Computed values

When interstitial O near the interface in model 2 of a-SiO<sub>2</sub> on a-InGaZnO<sub>4</sub> (1.1 Å into amorphous SiO<sub>2</sub> from interface 2, bonded to 1 In + 1 O at charge +1 and to 3 In at charge -2, E<sub>F</sub> at the VBM of amorphous InGaZnO<sub>4</sub>, relative to O<sub>2</sub> molecules) is calculated with HSE06 hybrid DFT (remark: one site in one model; includes a wider rearrangement of the stack; the defect moves or rebonds away from this site; not converged with the cell's size; not checked against measurements), the formation energy, charge state -1 is 3.78 eV. When O vacancy close to the In<sub>0.5</sub>Ga<sub>0.5</sub>As(110)/Al<sub>2</sub>O<sub>3</sub> interface (4.2 Å into the amorphous Al2O3 from interface 2, the lower (110) face of In0.5Ga0.5As against Al2O3, at a site bonded to 3 Al, Fermi level at the VBM of In0.5Ga0.5As, against O2 molecules) is calculated with r2SCAN meta-GGA (remark: one site in one model; includes a wider rearrangement of the stack; a lower structure may be missing; not checked against measurements), the formation energy, charge state +2 is 5.81 eV. When oxygen vacancy (V_O) close to the interface between amorphous La<sub>2</sub>O<sub>3</sub> and amorphous HfO<sub>2</sub> (a-HfO<sub>2</sub> side, 3.2 Å from interface 2, site with 3 Hf nearest neighbors, Fermi level at the valence band maximum of a-La<sub>2</sub>O<sub>3</sub>, O<sub>2</sub> molecule reference) is calculated with HSE06 hybrid DFT (remark: one site in one model; not checked against measurements), the formation energy, charge state +1 is 2.73 eV, the formation energy, charge state 0 is 6.19 eV, the formation energy, charge state -1 is 10.23 eV and the formation energy, charge state -2 is 14.43 eV. When Hf(N(CH3)2)(NH3)Cp adsorbed on Hf/N-terminated HfN(100) is calculated with r²SCAN+rVV10//rev-vdW-DF2 (remark: the same calculation in rev-vdW-DF2 missed its lab check), the ΔE<sub>f</sub> [Hf(s), CH<sub>4</sub>(g), NH<sub>3</sub>(g), H<sub>2</sub>(g) reference] is 4.85 eV. When adsorbed COOH on Si/Ti-terminated Ti<sub>5</sub>Si<sub>3</sub>(0001) is calculated with optB88-vdW//rev-vdW-DF2 (remark: the same calculation in rev-vdW-DF2 missed its lab check; the program warned about an electronic state), the formation energy relative to H<sub>2</sub>O(g), CH<sub>4</sub>(g) and H<sub>2</sub>(g) is -0.03 eV. When Al(N(CH3)2)(hfac) adsorbed on Al/Cu-terminated η2-CuAl(001) (axes b < c < a) (hfac: hexafluoroacetylacetonate) is calculated with rev-vdW-DF2 (remark: this method missed its lab check), the E<sub>form</sub> (ref. Al(s), CH<sub>4</sub>(g), NH<sub>3</sub>(g), H<sub>2</sub>O(g), HF(g), H<sub>2</sub>(g)) is 6.51 eV. We ran RPBE//rev-vdW-DF2 on CHOH adsorbed on Ru(10-15) precovered with 8.9 O per nm² (1.35 nm² cell) (remark: the same calculation in rev-vdW-DF2 missed its lab check on clean surfaces; the search may have missed a lower arrangement of the layer) and found that its formation energy relative to CH<sub>4</sub>(g), H<sub>2</sub>O(g) and H<sub>2</sub>(g) is 2.10 eV and its change in adsorbate binding energy from the clean surface (positive = weakened, negative = strengthened) is 0.60 eV. When N on O's site near the interface of amorphous HfO2 on amorphous InGa3Zn2O8 (1.9 Å into the amorphous HfO2 from interface 1, at a site bonded to 3 Hf + 1 Zn, Fermi level at the VBM of amorphous InGa3Zn2O8, against N2 molecules and O2 molecules) is calculated with HSE06 hybrid DFT (remark: one site in one model; includes a wider rearrangement of the stack; not checked against measurements), the formation energy, charge state +2 is -0.01 eV and the formation energy, charge state +1 is 2.16 eV. When H_i near the a-HfO<sub>2</sub>/a-SiO<sub>2</sub> interface (amorphous HfO<sub>2</sub> layer, 4.0 Å away from interface 1, bonded to 1 oxygen when the charge is +2 and to 3 hafnium when it is -1, Fermi level at the top of the valence band of amorphous HfO<sub>2</sub>, with respect to H<sub>2</sub> molecules) is calculated with HISS (remark: one site in one model; not converged with the cell's size; not checked against measurements), the formation energy, charge state +2 is -4.25 eV. We ran r²SCAN+rVV10//rev-vdW-DF2 on the SiHF<sub>2</sub> adsorbate on the Si termination of HfSi(210) (axis convention b < c < a) (remark: the same calculation in rev-vdW-DF2 missed its lab check) and found that its formation energy relative to HF(g), SiH<sub>4</sub>(g) and H<sub>2</sub>(g) is -3.47 eV. We ran rev-vdW-DF2 on SiOC(CF3)(CHC(CF3)(O)) adsorbed on Ir(100) (remark: this method missed its lab check; some starts fell apart, so it may be short-lived) and found that its ΔE<sub>f</sub> (references: H<sub>2</sub>O(g), CH<sub>4</sub>(g), SiH<sub>4</sub>(g), HF(g), H<sub>2</sub>(g)) is 5.90 eV. When a near-interfacial V_O center in the SiO<sub>2</sub> (amorphous)/β-Ga<sub>2</sub>O<sub>3</sub>(-201) stack (3.7 Å into the β-Ga2O3 from interface 1, at a site bonded to 3 Ga, Fermi level at the VBM of β-Ga2O3, against O2 molecules) is calculated with HISS (remark: one site in one model; a nearby site is lower; a lower state of another sort isn't counted; not converged with the cell's size; not checked against measurements), the formation energy, charge state +2 is -1.92 eV. When a single H₂O (molecular or dissociated into 2 OH) in a-GaZnO (Ga:Zn = 5:1) (at a site beside a void where it rests at charge 0 as a whole molecule, with O bonded to Ga at 1.96 Å, Fermi level at the conduction band minimum, against water vapour) is calculated with HISS (remark: a learned potential made the glass; not checked against measurements, and a related check on crystals missed; without dispersion; one site in one model), the formation energy of the defect in the 0 charge state is -1.36 eV. We ran RPBE//rev-vdW-DF2 on atomic H adsorbed on Al/Sc-terminated Al3Sc(111) precovered with 3.0 (Cp) per nm² (2.03 nm² cell) (remark: the same calculation in rev-vdW-DF2 missed its lab check on clean surfaces; the surface itself rearranges; may include a further rebuilding of the surface) and found that its energy of formation from H<sub>2</sub>(g) is -0.21 eV. We ran r²SCAN+rVV10//rev-vdW-DF2 on SiCl/Si-terminated Mo<sub>3</sub>Si(110) with an F precoverage of 14.8 nm⁻² (cell cross-section 1.35 nm^2) (remark: the same calculation in rev-vdW-DF2 missed its lab check on clean surfaces; the surface itself rearranges; the layer rearranges into a higher form than its reference, and a lower one may exist; the layer has a lower arrangement that the search missed; may include a further rebuilding of the surface) and found that its formation energy relative to SiH<sub>4</sub>(g), HCl(g) and H<sub>2</sub>(g) is -0.67 eV. When substitutional zinc (Zn_Hf) near the interface in an amorphous HfO<sub>2</sub>-on-InGaZn<sub>4</sub>O<sub>7</sub> stack, both layers amorphous (a-HfO<sub>2</sub>, 1.9 Å from interface 2, 8-fold O-coordinated site, E<sub>F</sub> = VBM of a-InGaZn<sub>4</sub>O<sub>7</sub>, μ referenced to hcp Zn and hcp Hf) is calculated with r2SCAN meta-GGA (remark: one site in one model; includes a wider rearrangement of the stack; not checked against measurements), the formation energy, charge state -2 is 10.60 eV. We ran r2SCAN meta-GGA on O_i near the a-Al<sub>2</sub>O<sub>3</sub>/a-InGa<sub>3</sub>Zn<sub>2</sub>O<sub>8</sub> interface (z = 6.9 Å into a-InGa<sub>3</sub>Zn<sub>2</sub>O<sub>8</sub> (z = 0 at interface 2), nearest bonded atoms 2 O at q = +2, 1 Ga and 2 In at q = -2, ε<sub>F</sub> = ε<sub>VBM</sub> of a-InGa<sub>3</sub>Zn<sub>2</sub>O<sub>8</sub>, μ set by molecular O<sub>2</sub>) (remark: one site in one model; not checked against measurements) and found that its formation energy, charge state +2 is 0.19 eV, its formation energy, charge state +1 is 0.40 eV and its formation energy, charge state 0 is 1.12 eV. We ran rev-vdW-DF2 on atomic aluminum adsorbed on molybdenum (110) with aluminum preadsorbed at 14.3 atoms/nm² (cell cross-section 1.12 nm^2) (remark: this method missed its lab check on clean surfaces) and found that its formation energy with respect to Al(s) is -0.01 eV and its change in adsorbate binding energy from the clean surface (positive = weakened, negative = strengthened) is 0.52 eV. We ran r2SCAN meta-GGA on Pt on Si's site near the interface of pseudomorphic Si0.75Ge0.25 on Si(001) (1.9 Å into the Si from interface 1, at a site bonded to 4 Si, Fermi level at the VBM of Si0.75Ge0.25, against fcc Pt and Si) (remark: one site in one model; not checked against measurements) and found that its formation energy, charge state +2 is 0.55 eV, its formation energy, charge state +1 is 0.33 eV, its formation energy, charge state 0 is 0.29 eV, its formation energy, charge state -1 is 0.73 eV and its formation energy, charge state -2 is 1.46 eV. We ran optB88-vdW//rev-vdW-DF2 on SiHI2 adsorbed on Ru/Si-terminated CsCl-type RuSi(110) precovered with 7.2 Cl per nm² (0.97 nm² cell) (remark: the same calculation in rev-vdW-DF2 missed its lab check on clean surfaces; the layer rearranges into a higher form than its reference, and a lower one may exist) and found that its formation energy relative to HI(g), SiH<sub>4</sub>(g) and H<sub>2</sub>(g) is -2.03 eV and its change in adsorbate binding energy from the clean surface (positive = weakened, negative = strengthened) is 1.42 eV. We ran HSE06 (relaxed in HSE06) on an interstitial N2 molecule in amorphous In-Ga-Zn oxide (In:Ga:Zn = 2:1:2) (at a site beside a void where it rests at charge 0 as an N2 molecule, with N bonded to no metal, and N bonded to no metal, Fermi level at the conduction band minimum, against N2 gas) (remark: a learned potential made the glass; not checked against measurements; without dispersion; one site in one model; includes a lasting rearrangement of the glass) and found that its formation energy of the defect in the 0 charge state is 1.66 eV. When N-on-O substitution close to the Al<sub>2</sub>O<sub>3</sub>/GaN(0001) heterointerface (1.8 Å into the amorphous Al2O3 from interface 2, the N face, (000-1), of GaN against Al2O3, at a site bonded to 3 Al, Fermi level at the VBM of GaN, against N2 molecules and O2 molecules) is calculated with HSE06 hybrid DFT (remark: one site in one model; a lower electronic state wasn't relaxed; includes a wider rearrangement of the stack; not checked against measurements), the formation energy, charge state +3 is 4.46 eV. When adsorbed CH<sub>3</sub>CHCHC on Pt(111) is calculated with r²SCAN+rVV10//rev-vdW-DF2 (remark: the same calculation in rev-vdW-DF2 missed its lab check), the formation energy relative to CH<sub>4</sub>(g) and H<sub>2</sub>(g) is 3.14 eV. When adsorbed SiHSiH on Rh(100) is calculated with optB88-vdW//rev-vdW-DF2 (remark: the same calculation in rev-vdW-DF2 missed its lab check; an adsorbate has partly split), the formation energy relative to SiH<sub>4</sub>(g) and H<sub>2</sub>(g) is -4.75 eV. When interstitial O near the interface of amorphous HfO2 on amorphous In2O3 (6.8 Å into the amorphous In2O3 from interface 1, bonded to 1 In + 2 O at charge +2, bonded to 4 In at charge -2, Fermi level at the VBM of amorphous In2O3, against O2 molecules) is calculated with HISS (remark: one site in one model; the defect moves or rebonds away from this site; not checked against measurements), the formation energy, charge state +1 is -0.89 eV and the formation energy, charge state 0 is 0.68 eV. When Ti(N(CH3)2)2Cl adsorbed on Al-terminated Al3Ti(110) precovered with 8.6 C per nm² (cell cross-section 1.4 nm^2) is calculated with optB88-vdW//rev-vdW-DF2 (remark: the same calculation in rev-vdW-DF2 missed its lab check on clean surfaces; the surface itself rearranges; the layer rearranges into a higher form than its reference, and a lower one may exist; an adsorbed state may be short-lived; the layer has a lower arrangement that the search missed; may include a further rebuilding of the surface), the energy of formation from Ti(s), CH<sub>4</sub>(g), NH<sub>3</sub>(g), HCl(g) and H<sub>2</sub>(g) is -2.38 eV and the change in adsorbate binding energy from the clean surface (positive = weakened, negative = strengthened) is -1.53 eV. We ran optB88-vdW//rev-vdW-DF2 on AlFI on Al-terminated NiAl(100) (remark: the same calculation in rev-vdW-DF2 missed its lab check; some starts fell apart, so it may be short-lived) and found that its ΔE<sub>f</sub> [Al(s), HF(g), HI(g), H<sub>2</sub>(g) reference] is -4.23 eV. When a silicon vacancy close to the Si(001)/Si<sub>2</sub>N<sub>2</sub>O interface (site coordinated to 4 Si in the Si layer, 9.0 Å from interface 2, Fermi level at the top of the Si valence band, with respect to elemental Si) is calculated with r2SCAN meta-GGA (remark: one site in one model; a nearby site is lower; a lower state of another sort isn't counted; not checked against measurements), the formation energy, charge state +1 is 3.91 eV. When F_i in a-InGaZnO<sub>4</sub> (quench rate 270 K/ps) (site where it relaxes to a fluoride ion in the -1 charge state, F coordinated to Ga (1.97 Å) and In (2.18 Å), Fermi level at the CBM, relative to ½F<sub>2</sub>) is calculated with HISS (remark: a learned potential made the glass; not checked against measurements; one site in one model), the formation energy of the defect in the -1 charge state is -3.93 eV. We ran HISS on O at an interstitial site in amorphous In-Ga oxide (In:Ga = 1:1 at. ratio) (site where the defect resides as a peroxide in charge state 0, first O coordinated by In (2.26, 2.31, 2.41 Å), second O by In (2.16, 2.30 Å), Fermi level at the conduction band minimum, relative to ½O<sub>2</sub>) (remark: a learned potential made the glass; not checked against measurements, and a related check on crystals missed; a single hole may be bound too weakly; one site in one model; a lower form of another sort isn't counted) and found that its formation energy of the defect in the -1 charge state is 0.16 eV. We ran optB88-vdW//rev-vdW-DF2 on atomic Al adsorbed on Al/Ir-terminated IrAl(110) precovered with 3.9 Al per nm² (cell cross-section 1.02 nm^2) (remark: the same calculation in rev-vdW-DF2 missed its lab check on clean surfaces) and found that its formation energy with respect to Al(s) is -0.23 eV and its change in adsorbate binding energy from the clean surface (positive = weakened, negative = strengthened) is 0.68 eV. We ran optB88-vdW//rev-vdW-DF2 on SiHI<sub>2</sub> at Ni-terminated Ni<sub>2</sub>Si(100) (δ phase, b < a < c axis convention) precovered by 5.7 I per nm² (cell cross-section 1.05 nm^2) (remark: the same calculation in rev-vdW-DF2 missed its lab check on clean surfaces) and found that its formation energy relative to HI(g), SiH<sub>4</sub>(g) and H<sub>2</sub>(g) is -2.59 eV.